crystal, system, method, remark, result
gaseous NiOCl⁻, anion of: chlorooxonickel, ωB97M-V//ωB97X-D3(BJ), -, ground-state spin multiplicity (2S + 1) 3
gaseous NiF(acac)⁺, cation of: (acetylacetonato)fluoronickel, ωB97M-V//ωB97X-D3(BJ), a ground state's spin is unsure; spin-contaminated, ground-state spin multiplicity (2S + 1) 2
gaseous W(CO)5(thf), thf: tetrahydrofuran, ωB97M-V//PBE0-D3(BJ), -, ground-state multiplicity 1
gaseous ZrH2⁺, cation of: zirconium dihydride, ωB97M-V//ωB97X-D3(BJ), -, ground-state spin multiplicity (2S + 1) 2